When the (100) facet of tetragonal Cd5S2Se3 (I-4m2, no. 119) (thickness t = 8.5 Å) is calculated with HSE06, the electron affinity is 4.0 eV. When tetragonal Co9B2Ge4 (I-42m, no. 121) is calculated with GGA-PBEsol, the density of states within about 0.4 eV of the Fermi level is 0.877 states/eV per atom, the spin polarisation near the Fermi level is -19.16 % and the largest spin moment on one atom is 0.466 μB. When Y incorporated on the U sublattice (Y_{U}) in tetragonal UCu2Ge2 (I4/mmm, no. 139) (1/5 substitution) is calculated with GGA-PBEsol, the lattice constant a is 3.985 Å, the lattice constant c is 10.23 Å, the mean distance from the doped site to its 16 nearest neighbours is 3.154 Å and the change in volume per atom is 0.174 %. When a neutral vacant Ba site (Va_{Ba}) (9-fold site) in orthorhombic Ba8Pt5 (Amm2, no. 38) (Pt-rich limit, 26-atom supercell) is calculated with r2SCAN+SOC (remark: doubtful: it includes the strain energy of another functional's geometry), the defect formation energy is 0.5 eV. We ran HSE06 on the (100) facet of tetragonal BaMgCuAs2 (I-4m2, no. 119) (thickness t = 8.4 Å) and found that its calculated band gap is 0.0 eV. We ran r2SCAN+rVV10 on Pt incorporated on the Fe sublattice (Pt_{Fe}) in rhombohedral bismuth ferrite (R3c, no. 161) (1/8 substitution) and found that its substitution energy is 4.0 eV. We ran HISS on CsKCdSn (Amm2) and found that its calculated widest gap near the Fermi level is 0.471 eV and its calculated gap between filled and empty levels is 0.471 eV. We ran BLYP on Pt incorporated on the Si sublattice (Pt_{Si}) in tetragonal ditantalum silicide (I4/mcm, no. 140) (1/8 substitution) and found that its density of states within about 0.4 eV of the Fermi level is 0.614 states/eV per atom.